With PBEsol, we obtain for the band of the symmetric C-H stretch of CH3 bonded to Al (one mode per cell) at the reacting site before the step O-AlMe(OiPr)* + H2O → O-Al(OH)(OiPr)* + CH4 (earlier: AlMe2(OiPr) monomer binds at O-H and loses Me as CH4) on amorphous InGaZnO4 with a surface OH density of 6.9 nm⁻² (1.2 nm² supercell) (remark: not checked against measurements; one small patch, and a learned potential made the glass) an absolute IR intensity A per cell (E-field perpendicular to the surface) of 5.4 km/mol.
With r2SCAN+rVV10, we obtain for the band of the N-H stretch of hydrogen-bonded NH bonded to Hf and Si (one mode per cell) at the reacting site after the step N-H* + HfCl4 → N-HfCl3* + HCl on (10-10)-oriented β-Si3N4 with 4.5 NH2 and 4.5 NH surface species per nm² (1.3 nm² supercell) (remark: not checked against measurements; the product may have lower forms) an absolute IR intensity A per cell (E-field perpendicular to the surface) of 0.4 km/mol.